Computed values

compound	space group	case	theory	remark	result
OOH adsorbed on Ru(0001) precovered with 1.3 hfac per nm²	-	1.59 nm² cell, hfac: hexafluoroacetylacetonate	rev-vdW-DF2	this method missed its lab check on clean surfaces	energy of formation from H2O(g) and H2(g) 2.50 eV
wurtzite AlN	P63mc	Zn on Al's site next to interstitial H, charge +1, spin 1/2, about Cs symmetry, nucleus: H with 1 N at 1.01 Å and 1 Zn at 1.85 Å, part of the defect, 2.64 Å from the atom with the most spin	DD-PBE0 on HSE06 geometries	-	isotropic hyperfine constant a of the ¹H nucleus 2.41 MHz; ¹H anisotropic hyperfine constant b (A∥ = a + 2b) 1.76 MHz; N↑ − N↓ in the atom's Voronoi cell -0.004 electrons
amorphous gallium zinc oxide with an atomic Ga:Zn ratio of 2:1	-	O atom (neighbours Ga at 1.86 Å (which has 5 O), Ga at 1.90 Å (5 O), Zn at 2.00 Å (5 O)), pristine, quenched model 1, 1 eV broadening, energies calibrated against the measured ZnO peak	r²SCAN with half a core hole	such values missed their lab check; a learned potential made the glass	oxygen K-edge photoabsorption onset (defined by σ reaching 0.25 Mb) 532.41 eV; centre of gravity of the oxygen K-edge X-ray absorption spectrum over 528–548 eV 539.09 eV; energy of the 1st of 2 peaks in the oxygen K-edge X-ray absorption spectrum 534.6 eV; energy position of oxygen K-edge XANES peak 2 of 2 538.5 eV
Al2Ca	Fd-3m, no. 227	vacancy-O pair (V_Ca–O_i)	DFT (PBEsol)	not checked against measurements	formation energy above that of the most favorable O site, at the Al-rich extreme where the formation energy of a native defect falls to zero 0.72 eV; formation energy above that of the most favorable O site, at the Ca-rich extreme where the formation energy of a native defect falls to zero 2.73 eV; ΔEf relative to the most stable O site (midpoint chemical potentials) 1.73 eV
ZrO2(001) (monoclinic, hydroxylated, 7.5 bridging OH/nm²)	-	band of the bend of OH bonded to Mo and two Zr (the lower in wavenumber of 2 such; one mode per cell) at the reacting site after the step O-H* + MoO2Cl2 → O-MoO2Cl* + HCl, 1.1 nm² supercell	rev-vdW-DF2	such values missed their lab check in r2SCAN+rVV10; the product may have lower forms; less sure, as it couples to atoms that were held	harmonic normal-mode frequency 583 cm^-1
clean rutile TiO2 (110) surface	-	ordered monolayer of the carboxylic acid C8H8O2 (R-COOH → RCOO* + H*, R = benzyl, H* on a surface anion)	r²SCAN+rVV10 on rev-vdW-DF2 geometries	not checked against measurements; sensitive to the slab's thickness; a small difference, which magnifies errors	reaction energy ΔEr per molecule inserted into the monolayer (from 2.61 to 3.49 molecules/nm², negative if downhill) -1.5 eV
second activated complex formed as H3PO4 splits the scandium–oxygen bond of ScCl2(H2O)-OSc(OH)2(H2O) (a cluster mimicking Sc2O3) in aqueous solution	-	3 further explicit waters, etchant at 1 mol/L, a path on which the metal first binds the new group; at this point: H transfer	ωB97M-V/SMD//B3LYP-D4	-	WBI of the Sc–O bond to the leaving group 0.24; intrinsic atomic orbital partial charge on the central scandium atom 1.15 e; IAO atomic charge on the departing O atom -0.73 e
gas–solid reaction Al(C2H5)3(g) + 12 Ti(CH3)Cl3(g) → Ti3Al(s) + 9 TiCl4(g) + 9 C2H2(g) + 33/2 H2(g), written per Al(C2H5)3 molecule	-	-	RPBE//rev-vdW-DF2	this method missed its lab check, putting depositions too far uphill	ΔE_rxn (electronic) 26.61 eV; reaction free energy ΔG(T = 200 °C, pi = 1 bar for each gas) 11.61 eV; reaction free energy ΔG(T = 300 °C, pi = 1 bar for each gas) 9.16 eV; reaction free energy ΔG(T = 400 °C, pi = 1 bar for each gas) 6.68 eV
h-BN	P6_3/mmc, no. 194	B-Al pair (B_N–Al_B), at the measured lattice, charge +1, spin 1/2, about Cs symmetry, nucleus: Al with 3 N at 1.77 to 1.99 Å, part of the defect, 2.19 Å from the atom with the most spin	hybrid DFT (HSE06)	the isotropic part lacks core polarization	²⁷Al isotropic hyperfine coupling constant 160 MHz; ²⁷Al dipolar hyperfine coupling b (A∥ = a_iso + 2b) 16.9 MHz
Si–O bond-breaking reaction in the etching of SiO2 by aqueous HF2⁻ with NH4⁺, modeled by the Si(OSiH3)(OH)2-OH cluster	-	3 additional explicit water molecules, 1 M preassociated etchant, associative pathway	ωB97M-V/SMD//B3LYP-D4	this method missed its lab check	E_elec(PC) rel. to isolated reactants -65.1 kJ mol⁻¹
an O vacancy near the interface of HfO2 on Ga-terminated GaAs(001)	-	2.3 Å into the amorphous HfO2 from interface 2, the lower cation-terminated (001) face of GaAs against HfO2, at a site bonded to 3 Hf	HISS	one site in one model; one charge is only metastable; the defect moves or rebonds away from this site; not converged with the cell's size; a charge may be bound only by the small cell; a lower structure may be missing; the same calculation in HSE06 missed its lab check	E(+2/+1) − EV, with EV of GaAs 2.78 eV
(0001) surface of β-Si3N4 terminated by OH (6.0 nm⁻²) and NH (6.0 nm⁻²)	-	etch step (*N)2(*NH)Si(OH) + HF(g) + NH3(g) → (*N)2SiF(OH)···*NH2 + NH3(g) (HF adding across the Si-N back bond (to *NH), with NH3 as the proton's relay), 1.50 nm² supercell	HSE06-D3(BJ)//r²SCAN+rVV10	not checked against measurements; a proton is already shared or passed in the adsorbed state; the surface is metastable, as it has a lower form	pre-reaction coadsorption energy of the two molecules (negative values indicate binding) -1.43 eV